crystal; system; theory; remark; energy required for desorption of the etch product [eV]
surface-fluorinated monoclinic ZrO2(-111) (F coverage: 18.0 atoms/nm²); "reaction Zr(Me2amd)* + 3 F* → Zr vacancy + ZrF3(Me2amd)(g) (Me2amd = N,N'-dimethylacetamidinate) at a top Zr atom (originally bonded to 6 F; already out on the surface, 6.4 Å from its lattice site), reconstructed surface, 1.33 nm² cell"; r2SCAN+rVV10; "not checked against measurements; includes a rearrangement of the surface; the surface has many rebuilt forms, and lower ones may exist; the surface is metastable, as it has a lower form"; 3.03
CuBr(110) facet; reaction Cu(CO)* + Br* → Cu vacancy + CuBr(CO)(g) at a top Cu atom (originally bonded to 3 Br), surface area of 1.78 nm² per cell; ωB97M-V//r2SCAN+rVV10; "not checked against measurements; the whole slab distorted, so it may not be the real surface"; 1.94
amorphous HfF4; reaction Hf(NMe2)4* → Hf vacancy + Hf(NMe2)4(g) at a top Hf atom (originally bonded to 6 F), surface area of 1.39 nm² per cell; ωB97M-V//r2SCAN+rVV10; "not checked against measurements; a state may be metastable; one site of one small amorphous model"; 2.61
SnF4(001) facet; reaction Sn(tfac)2* + 2 F* → Sn vacancy + SnF2(tfac)2(g) (tfac = trifluoroacetylacetonate) at a top Sn atom (originally bonded to 6 F), surface area of 1.65 nm² per cell; r2SCAN+rVV10; not checked against measurements; 3.81
(111) crystal plane of beta-phase PbF2, as a surface; reaction Pb(PMe3)2* + 2 F* → Pb vacancy + PbF2(PMe3)2(g) at a top Pb atom (originally bonded to 7 F), surface area of 1.35 nm² per cell; ωB97M-V//r2SCAN+rVV10; "not checked against measurements; a state may be metastable; crowded by its periodic images; the vacancy's form may be peculiar to r2SCAN+rVV10"; 1.20
CoCl2(10-14) with one added CoCl2 unit; reaction Co(N2H4)2* + 2 Cl* → CoCl2(N2H4)2(g) at the added Co atom (originally bonded to 4 Cl), surface area of 1.49 nm² per cell; HSE06-D3(BJ)//r2SCAN+rVV10; "not checked against measurements; another spin state is close in energy"; 2.44
SrF2(111); reaction Sr(py)2* + 2 F* → Sr vacancy + SrF2(py)2(g) (py = pyridine) at a top Sr atom (originally bonded to 7 F), 1.29 nm² cell; RPBE//r2SCAN+rVV10; "not checked against measurements; a state may be metastable; crowded by its periodic images"; 3.20
surface-fluorinated α-Al2O3(0001), 15.3 F nm⁻²; reaction Al(OiPr)2* + F* → Al vacancy + AlF(OiPr)2(g) at a top Al atom (originally bonded to 3 O and 3 F), surface area of 1.37 nm² per cell; r2SCAN+rVV10; "not checked against measurements; a state may be metastable"; 4.58